First-principles data

Crystal	Case	Theory	Remark	q_Hirshfeld(Fe) [e]	net Hirshfeld charge of each carbonyl (CO) ligand [e]	Hirshfeld (stockholder) charge on the trifluorophosphane ligand [e]	Hirshfeld spin population ρ_spin(Fe)	Hirshfeld spin population ρ_s of each carbonyl	Hirshfeld α−β population summed over the PF3 ligand
gaseous Fe(CO)3(PF3)⁺	doublet, cation of: tricarbonyl(trifluorophosphine)iron	ωB97X-D3(BJ)	a ground state's spin is unsure	0.13	0.17	0.34	1.07	-0.02	-0.01